crystal	functional	remark	result
I4/mmm MoSi2(110) on R-3m B6O(0001), fit 3	r2SCAN+rVV10 with HSE06 band edges	this method failed a lab check: a barrier's change between two metals on one substrate	electron injection barrier 0.349 eV; hole injection barrier 2.46 eV
TmTl (100) (Pm-3m) on LiF (100) (Fm-3m)	r2SCAN+rVV10	this method failed a lab check: work of separation	separation work 0.351 J m⁻²